[GFN1-xTB (tight binding)] rhombohedral niobium disulfide (NbS2) (space group R-3m), +4.5% uniaxial strain along [1-100], other dimensions held: DOS near EF (about ±0.2 eV) = 1.178 states/eV per atom, average Fermi velocity = 1.728 10⁵ m/s, elastic strain energy = 8.113 meV atom⁻¹, uniaxial stress (tension positive) = 3.177 GPa
[r2SCAN meta-GGA] epsilon1-copper germanide, -1% uniaxial strain along [100]: DOS near EF (about ±0.2 eV) = 0.264 states/eV per atom, elastic strain energy = 0.706 meV atom⁻¹, uniaxial stress (tension positive) = -1.634 GPa
[AM05] A15 V3Au: DOS near EF (about ±0.2 eV) = 1.802 states/eV per atom
[WC] YPd2Al (space group P63/mmc): DOS near EF (about ±0.2 eV) = 0.569 states/eV per atom
[DFT (PBEsol)] cubic Fe4 Pd1 Pt1 (space group F-43m), +2% uniaxial strain along [001], other dimensions held: DOS near EF (about ±0.2 eV) = 0.748 states/eV per atom, spin polarisation of the electronic states near the Fermi level = -6.09 %, largest single-site spin moment (m_max) = 2.309 μB, MAE (positive for easy axis) = 0.081 meV atom⁻¹, uniaxial magnetocrystalline anisotropy constant Ku (positive for easy axis) = 1.043 MJ/m³, orbital moment of the most magnetic element = 0.038 μB
[MS1] TiSe (space group P-6m2): DOS near EF (about ±0.2 eV) = 0.186 states/eV per atom, average Fermi velocity = 2.415 10⁵ m/s
[LDA (VWN)] rhombohedral Ag5 Sn1 (space group R32): DOS near EF (about ±0.2 eV) = 0.276 states/eV per atom
[DFT-LDA] monoclinic aluminum telluride (Al2Te3) (space group C2/c): DOS near EF (about ±0.2 eV) = 0.321 states/eV per atom
[r2SCAN-L] trigonal Pb1 Rh2 S6 (space group P-31m): DOS near EF (about ±0.2 eV) = 0.541 states/eV per atom
[r2SCAN+D3(BJ)] trigonal S4 Te2 Zr3 (space group P-3m1): DOS near EF (about ±0.2 eV) = 0.207 states/eV per atom
[r2SCAN meta-GGA] orthorhombic As4 La1 Sc3 (space group Cmmm), on the lattice of LaY3As4: DOS near EF (about ±0.2 eV) = 0.080 states/eV per atom
[DFT (PBEsol)] ScPtCuAl (space group F-43m): DOS near EF (about ±0.2 eV) = 0.474 states/eV per atom, average Fermi velocity = 5.563 10⁵ m/s, Voigt–Reuss–Hill shear modulus = 39.58 GPa, VRH Young's modulus = 108.9 GPa, c11 = 177.3 GPa, c12 = 130.5 GPa